Calculated properties

| formula | space group | functional | result |
|---|---|---|---|
| cesium magnesium bismuth antimonide (CsMg4BiSb2) | No. 123 | r2SCAN+rVV10 | nearest neighbours (Mg–Sb) 2.82 Å; nearest neighbours (Mg–Bi) 3.02 Å; nearest neighbours (Cs–Sb) 4.09 Å |
| Ca4AsAt5 | No. 12 | r2SCAN+rVV10 | nearest neighbours (Ca–As) 2.91 Å; nearest neighbours (Ca–At) 3.19 Å |
| intermetallic ScAgAl | No. 194 | r2SCAN meta-GGA | nearest neighbours (Ag–Al) 2.60 Å; nearest neighbours (Sc–Ag) 3.05 Å |
| intermetallic TiIr2Cu | No. 123 | r2SCAN meta-GGA | nearest neighbours (Ir–Cu) 2.65 Å; nearest neighbours (Ti–Ir) 2.65 Å |
| AgAuHF6 | P1 | r2SCAN meta-GGA | nearest neighbours (H–F) 1.02 Å; nearest neighbours (Au–F) 1.92 Å; nearest neighbours (Ag–F) 2.03 Å |
| KAc2I7 | Cmmm | r2SCAN+rVV10 | nearest neighbours (Ac–I) 3.23 Å; nearest neighbours (K–I) 4.32 Å |
| strontium tantalum niobium oxide (SrTa2Nb2O6) | No. 123 | r2SCAN meta-GGA | nearest neighbours (Ta–O) 2.03 Å; nearest neighbours (Nb–O) 2.08 Å; nearest neighbours (Sr–O) 2.81 Å |
| potassium sodium thorium fluoride (KNa2ThF8) | No. 119 | r2SCAN meta-GGA | nearest neighbours (Th–F) 2.33 Å; nearest neighbours (Na–F) 2.45 Å; nearest neighbours (K–F) 2.60 Å |
| La4N2Te2Se | No. 12 | r2SCAN+rVV10 | nearest neighbours (La–N) 2.21 Å; nearest neighbours (La–Se) 3.02 Å; nearest neighbours (La–Te) 3.37 Å |
| europium ruthenium rhodium germanide (EuRuRhGe2) | No. 119 | r2SCAN meta-GGA | nearest neighbours (Rh–Ge) 2.43 Å; nearest neighbours (Ru–Ge) 2.43 Å; nearest neighbours (Eu–Ge) 3.29 Å |
| tantalum iron boride (TaFeB4) | No. 191 | r2SCAN meta-GGA | nearest neighbours (B–B) 1.76 Å; nearest neighbours (Fe–B) 2.33 Å; nearest neighbours (Ta–B) 2.43 Å |
| PbCuScSeS2 | No. 63 | r2SCAN meta-GGA | nearest neighbours (Cu–S) 2.28 Å; nearest neighbours (Cu–Se) 2.46 Å; nearest neighbours (Sc–S) 2.62 Å; nearest neighbours (Pb–S) 3.05 Å |
| intermetallic Sc2Pt3Cu2 | No. 12 | r2SCAN meta-GGA | nearest neighbours (Pt–Cu) 2.55 Å; nearest neighbours (Sc–Pt) 2.68 Å |
| intermetallic BaRhAl2 | No. 63 | r2SCAN meta-GGA | nearest neighbours (Rh–Al) 2.54 Å; nearest neighbours (Ba–Rh) 3.13 Å |
| Pt5TlSi | P4/mmm | r2SCAN meta-GGA | nearest neighbours (Pt–Si) 2.45 Å; nearest neighbours (Pt–Tl) 2.81 Å |
| intermetallic ScHfAl2 | No. 123 | r2SCAN meta-GGA | nearest neighbours (Hf–Al) 2.99 Å; nearest neighbours (Sc–Al) 2.99 Å |
| intermetallic Mg3In2 | No. 166 | r2SCAN meta-GGA | nearest neighbours (Mg–In) 3.08 Å |
| Cs2SBr6 | Fm-3m | r2SCAN+rVV10 | nearest neighbours (S–Br) 2.51 Å; nearest neighbours (Cs–Br) 3.74 Å |
| Ca5Sn4 | C2/m | r2SCAN meta-GGA | nearest neighbours (Sn–Sn) 2.92 Å; nearest neighbours (Ca–Sn) 3.15 Å |
| intermetallic BaMg10Au2 | No. 69 | r2SCAN meta-GGA | nearest neighbours (Mg–Au) 2.84 Å; nearest neighbours (Mg–Mg) 2.89 Å; nearest neighbours (Ba–Mg) 3.59 Å |
| Tl5Po2Cl | No. 140 | r2SCAN+rVV10 | nearest neighbours (Tl–Cl) 3.16 Å; nearest neighbours (Tl–Po) 3.25 Å |
| rhodium vanadium telluride (Rh2VTe6) | No. 12 | r2SCAN+rVV10 | nearest neighbours (Rh–Te) 2.63 Å; nearest neighbours (V–Te) 2.70 Å |
| TaCo6Zn5 | Cmmm | r2SCAN meta-GGA | nearest neighbours (Co–Zn) 2.47 Å; nearest neighbours (Ta–Co) 2.52 Å |
| phenakite-type dilithium tetrafluoroberyllate | - | r2SCAN meta-GGA | nearest neighbours (Be–F) 1.55 Å; nearest neighbours (Li–F) 1.84 Å |
| intermetallic LaZr2Rh2 | No. 139 | r2SCAN meta-GGA | nearest neighbours (Rh–Rh) 2.66 Å; nearest neighbours (Zr–Rh) 2.67 Å; nearest neighbours (La–Rh) 3.49 Å |
| intermetallic ScAuAl2 | No. 63 | r2SCAN meta-GGA | nearest neighbours (Au–Al) 2.53 Å; nearest neighbours (Sc–Al) 3.01 Å |
| Ca2H3B5O11 | No. 5 | r2SCAN meta-GGA | nearest neighbours (H–O) 0.97 Å; nearest neighbours (B–O) 1.36 Å; nearest neighbours (Ca–O) 2.45 Å |
| Ba5GaAt5 | No. 12 | r2SCAN+rVV10 | nearest neighbours (Ba–Ga) 3.24 Å; nearest neighbours (Ba–At) 3.57 Å |
| Fr2CdBr2Cl2 | No. 139 | r2SCAN+rVV10 | nearest neighbours (Cd–Cl) 2.67 Å; nearest neighbours (Cd–Br) 2.73 Å; nearest neighbours (Fr–Cl) 3.61 Å |
| C3H8ClNO4 | No. 14 | r2SCAN+rVV10 | nearest neighbours (H–N) 1.03 Å; nearest neighbours (C–H) 1.08 Å; nearest neighbours (O–Cl) 1.44 Å |
| yttrium niobium carbide (YNbC2) | No. 166 | r2SCAN meta-GGA | nearest neighbours (Nb–C) 2.27 Å; nearest neighbours (Y–C) 2.48 Å |
| Ce2Tc3Cu | C2/m | r2SCAN meta-GGA | nearest neighbours (Tc–Tc) 2.55 Å; nearest neighbours (Tc–Cu) 2.72 Å; nearest neighbours (Ce–Tc) 2.94 Å |